## Pt$_2$CuAl$_3$ in No. 115, Ge-for-Al substitution (GeAl) (next to 4 Pt), 1 of 12 replaced
HSE06 results
electronic density of states near the Fermi level (within about 0.4 eV): 0.324 states/eV per atom

## Sn2Sb2STe4 in P-3m1
mBEEF results
theoretical maximum gap around the Fermi energy: 0.240 eV
theoretical HOMO-LUMO gap: 0.240 eV

## Pt$_3$In(1 0 0) surface in No. 139, 8.1 Å thick film
MS-B86bl results
workfunction: 5.0 eV

## Y$_4$O in No. 221, neutral vacancy on the Y sublattice (VY) (12-fold site), cell size N$_{atoms}$ = 35
TM results
electronic density of states near the Fermi level (within about 0.4 eV): 1.177 states/eV per atom

## Sr$_3$Bi$_2$O(1 1 0) surface in No. 63, 7.5 Å thick film
HSE06 results
theoretical electronic band gap: 0.0 eV

## LiLaAg$_2$P$_2$, (10$\bar{1}$0) surface slab, slab thickness of about 15 Å, surface indexed in the ordered cell
HSE06 results
ionisation energy: 4.7 eV

## PtSi$_2$ in No. 58, Sn-for-Pt substitution (SnPt), 1 of 8 replaced
r²SCAN results
electronic density of states near the Fermi level (within about 0.4 eV): 0.256 states/eV per atom

## PdAg$_3$(10$\bar{1}$1) surface in No. 194, 10.1 Å thick film
r2SCAN-L results
electronic density of states near the Fermi level (within about 0.2 eV): 0.252 states/eV per atom

## Re$_3$SnS$_4$Te$_4$ in No. 160, neutral Sn on the Te site (SnTe) (next to 2 Re and 1 Sn), vs. pure elements, 24 atoms/cell
PBEsol results
defect formation enthalpy ΔH$_f$: 0.8 eV

## SnTi3O7 in P21/m, Ag substituting for Sn, 1 in 4
PBEsol results
ΔE$_{sub}$: 2.3 eV

## Cs$_2$NbSBr$_5$ in No. 107, neutral vacancy on the Cs sublattice (VCs), vs. pure elements, 36 atoms/cell
HSE06 results
remark: doubtful: it includes the strain energy of another functional's geometry
defect formation enthalpy ΔH$_f$: 5.3 eV

## PtTeCl$_2$ in No. 2, 2D sheet, 4-layer-thick film
rev-vdW-DF2 results
theoretical E$_g$ (direct): 1.182 eV

## FrAgSnCl$_2$F$_4$ in No. 5
HSE06 results
ΔH$_f$: -2.0 eV atom⁻¹

## Hf$_2$N$_2$Se(11$\bar{2}$0) surface in No. 194, 5.4 Å thick film
MS-PBEl results
ionisation energy: 6.1 eV

## LaRhCuZn(11$\bar{2}$0) surface in No. 160, 4.3 Å thick film
MS-PBEl results
workfunction: 3.7 eV

## TiIrGe in P63/mmc, Ta substituting for Ti, 1 in 12
r²SCAN results
electronic density of states near the Fermi level (within about 0.4 eV): 0.571 states/eV per atom